Computed values

r²SCAN predicts that Au substituting for Mg (8-fold site) in Mg5Zn3 in P63/mcm (1 in 20) has an a-axis length of 7.948 angstrom, a length of lattice vector c of 5.508 angstrom, a mean distance between the dopant and its 8 nearest neighbours of 2.716 angstrom and a change in cell volume per atom of -1.572 %.
r²SCAN gives Y substituting for La in CaLa2Pd3 in P4/mmm (1 in 8) an a-axis length of 3.594 angstrom, a length of lattice vector c of 10.91 angstrom, a mean distance between the dopant and its 14 nearest neighbours of 3.276 angstrom and a change in cell volume per atom of -1.130 %.
r²SCAN gives a substitutional N impurity at the O site (N(O)) in trigonal SrZnO2 in P3_121, no. 152 (1/18 substitution) an a-axis length of 5.680 angstrom, a length of lattice vector c of 6.510 angstrom, a mean distance between the dopant and its 2 nearest neighbours of 1.947 angstrom and a change in cell volume per atom of 0.363 %.
r²SCAN predicts that hexagonal Ca3CoIn3Sn2 in P-62m, no. 189 has an a-axis length of 8.077 angstrom and a length of lattice vector c of 3.923 angstrom.
r2SCAN+D3(BJ) gives a substitutional Si impurity at the Ga site (Si(Ga)) (site 5 of 6) in trigonal Ga6TeSe2S3 in P3m1, no. 156 (dopant: Si, 5.56%) an a-axis length of 3.710 angstrom, a length of lattice vector c of 23.83 angstrom, a mean distance between the dopant and its 4 nearest neighbours of 2.507 angstrom and a change in cell volume per atom of -0.739 %.
r²SCAN predicts that monoclinic TiNb2Ga3 in P2/m, no. 10 has an a-axis length of 3.970 angstrom, a b lattice parameter of 4.084 angstrom, a length of lattice vector c of 6.243 angstrom, a theoretical density of 7.660 g/cm³, an average nearest-neighbour interatomic distance of 2.785 angstrom and an average distance d_avg from Ti to the 12 nearest atoms of 2.821 angstrom.
GGA-PBEsol gives a substitutional Cu impurity at the Ni site (Cu(Ni)) in tetragonal IrRhNi2Al4 in P4/mmm, no. 123 (1/8 substitution) an a-axis length of 2.938 angstrom, a length of lattice vector c of 11.67 angstrom, a mean distance between the dopant and its 8 nearest neighbours of 2.527 angstrom and a change in cell volume per atom of 0.517 %.
GGA-PBEsol gives a substitutional In impurity at the Pd site (In(Pd)) in tetragonal La4PdZn in P4/mcc, no. 124 (1/4 substitution) an a-axis length of 7.642 angstrom, a length of lattice vector c of 5.714 angstrom, a mean distance between the dopant and its 10 nearest neighbours of 3.202 angstrom and a change in cell volume per atom of 0.995 %.
r²SCAN gives Zn substituting for B (site 1 of 2) in GaAlBP3 in P3m1 (1 in 6) an a-axis length of 3.664 angstrom, a length of lattice vector c of 18.42 angstrom, a mean distance between the dopant and its 4 nearest neighbours of 2.410 angstrom and a change in cell volume per atom of 2.302 %.
r²SCAN gives a substitutional Al impurity at the As site (Al(As)) (next to 3 Pd and 6 Y) in trigonal YPdAs in P31m, no. 157 (1/9 substitution) an a-axis length of 7.091 angstrom, a length of lattice vector c of 4.028 angstrom, a mean distance between the dopant and its 9 nearest neighbours of 2.829 angstrom and a change in cell volume per atom of 0.935 %.
rVV10 gives Sb2AsS2 in C2/m an a-axis length of 11.00 angstrom, a b lattice parameter of 4.041 angstrom and a length of lattice vector c of 12.72 angstrom.
HSE gives a substitutional Ge impurity at the Sn site (Ge(Sn)) in cubic Sn6SiO8 in F-43m, no. 216 (dopant: Ge, 4.17%) (remark: doubtful: the cells may differ in a second way, such as a distortion that only some of them made, so their differences needn't come from the stated change) an a-axis length of 10.43 angstrom and a change in cell volume per atom of 1.550 %.
GGA-PBEsol predicts that a thin (100)-oriented layer of CaScSe2 (approx. thickness: 8 Å, orientation: {110} (parent cubic basis)) has an a-axis length of 3.967 angstrom, a b lattice parameter of 11.25 angstrom, an average nearest-neighbour interatomic distance of 2.696 angstrom and a thickness between the outermost atoms of 6.303 angstrom.
r²SCAN gives a substitutional Ru impurity at the Fe site (Ru(Fe)) (site 2 of 2) in rhombohedral Mn3Fe4 in R3, no. 146 (1/20 substitution) (remark: doubtful) an a-axis length of 11.09 angstrom, a length of lattice vector c of 2.547 angstrom, a mean distance between the dopant and its 8 nearest neighbours of 2.573 angstrom and a change in cell volume per atom of 15.30 %.
r²SCAN predicts that tetragonal Y5ScCu4 in P4/mmm, no. 123 has an a-axis length of 3.466 angstrom and a length of lattice vector c of 18.70 angstrom.
r²SCAN predicts that Fe substituting for Mn in ScMnPt2 in P4/mmm (1 in 8) has an a-axis length of 4.107 angstrom, a length of lattice vector c of 3.747 angstrom, a mean distance between the dopant and its 12 nearest neighbours of 2.804 angstrom and a change in cell volume per atom of -0.451 %.
r²SCAN predicts that tetragonal Zr2PdAu in P4/mmm, no. 123 has an a-axis length of 4.345 angstrom and a length of lattice vector c of 3.994 angstrom.
r²SCAN predicts that a substitutional Sb impurity at the Ti site (Sb(Ti)) in orthorhombic ZrTi2N4 in Cmcm, no. 63 (dopant: Sb, 25%) has an a-axis length of 3.012 angstrom, a b lattice parameter of 9.917 angstrom, a length of lattice vector c of 10.06 angstrom, a mean distance between the dopant and its 6 nearest neighbours of 2.112 angstrom and a change in cell volume per atom of 3.471 %.
r²SCAN predicts that hexagonal Sn6GeO8 in P6_3mc, no. 186 has an a-axis length of 7.451 angstrom and a length of lattice vector c of 12.07 angstrom.
r²SCAN gives a substitutional P impurity at the O site (P(O)) (site 2 of 3) in triclinic ScAu3O6 in P-1, no. 2 (dopant: P, 8.33%) an a-axis length of 4.428 angstrom, a b lattice parameter of 5.766 angstrom, a length of lattice vector c of 5.881 angstrom, a mean distance between the dopant and its 3 nearest neighbours of 2.039 angstrom and a change in cell volume per atom of 4.174 %.
r²SCAN predicts that B8 AlAs has an a-axis length of 3.754 angstrom and a length of lattice vector c of 5.923 angstrom.
GGA-PBEsol predicts that a substitutional Cl impurity at the S site (Cl(S)) in orthorhombic LaSO in Cmce, no. 64 (dopant: Cl, 12.5%) has an a-axis length of 13.15 angstrom, a b lattice parameter of 5.889 angstrom, a length of lattice vector c of 5.885 angstrom, a mean nearest-neighbor distance dNN of the dopant site of 2.732 angstrom and a change in cell volume per atom of 0.702 %.
HSE gives Cr substituting for Al in β-Al2TiO5 in Cmcm (12.5% Cr) an a-axis length of 3.618 angstrom, a b lattice parameter of 9.360 angstrom, a length of lattice vector c of 9.646 angstrom, a mean distance between the dopant and its 6 nearest neighbours of 1.969 angstrom and a change in cell volume per atom of 1.062 %.
GGA-PBEsol predicts that rhombohedral Mg2HfCu9 in R-3m, no. 166 has an a-axis length of 4.854 angstrom and a length of lattice vector c of 23.82 angstrom.